DFT results

Crystal; System; Method; Remark; Result
otherwise H-covered Si(001)-2×1; band of the Sb-H stretch of SbH2 bonded to Ge (2 modes per cell) at the reacting site after the step SbH3(g) → SbH2* + H* (at the two atoms of one dimer (bare Ge and bare Ge)), 2.4 nm² cell; DFT (PBEsol); the product may have lower forms; mean length of the stretching bonds 1.733 Å
α-cristobalite SiO2(101) with 4.9 single silanols per nm²; "band of the Si-O stretch of OH bonded to Si (mixed with the bend of OH bonded to Si; motion of the slab's own bonds; 3 modes per cell) at the reacting site before the step Hf-O-H* + ZrCl4 → Hf-O-ZrCl3* + HCl (earlier: HfCl4 binds at O-H and loses Cl as HCl, then H2O replaces the grafted group's Cl with OH, releasing HCl (three times)), 1.6 nm² cell"; rev-vdW-DF2; -; mean length of the stretching bonds 1.633 Å
(0001) face of beta-Si3N4 carrying 6.0 NH2 sites and 6.0 NH sites per nm²; "band of the symmetric N-H stretch of hydrogen-bonded NH2 bonded to Si (the higher in wavenumber of 2 such; 2 modes per cell) at the reacting site after the step N-MoF5* + N2H4 → N-MoF4(NHNH2)* + HF (earlier: MoF6 binds at N-H and loses F as HF; one surface proton had also moved), supercell cross-section 1.5 nm²"; rev-vdW-DF2; the product may have lower forms; mean length of the stretching bonds 1.021 Å
hydroxylated m-HfO2(-111) with 2.3 terminal and 2.3 bridging OH groups per nm²; "band of the antisymmetric Mo-C stretch of C bonded to Mo and O (mixed with the skeletal bend at Mo bonded to five C and O; skeletal bend at C bonded to Mo and O; the lower in wavenumber of 2 such; one mode per cell) at the reacting site after the step Mo(CO)6 → Mo(CO)5* + CO, supercell cross-section 1.3 nm²"; r2SCAN+rVV10; the product may have lower forms; "mean length of the stretching bonds 2.062 Å; Cartesian force constant between the bond's two atoms (along the bond) 2.9 eV/Å²; share of the named motion in the band 35 %"
OH-terminated α-Al2O3(0001) with 15.3 bridging OH nm⁻²; band of the O-H stretch of hydrogen-bonded OH bonded to two Al (one mode per cell) at the reacting site before the step O-H* + O-HfCl3* → (O)2HfCl2* + HCl (earlier: HfCl4 binds at O-H and loses Cl as HCl), supercell cross-section 1.4 nm²; rev-vdW-DF2; -; mean length of the stretching bonds 0.985 Å